Computed values

DFT (LDA) gives AlBiO4 [P3121] a computed minimum direct band gap of 1.314 eV.
MACE-MPA-0 (machine-learned potential) gives BaCa2LaCu [#123] a single-crystal elastic constant C44 of 10.54 GPa, a Poisson's ratio from the Hill-averaged bulk and shear moduli of 0.280, a longitudinal wave velocity of the polycrystalline aggregate of 3.138 km/s, a transverse acoustic velocity vT in polycrystalline form of 1.734 km/s and a θD from the mean sound velocity of 170.2 K.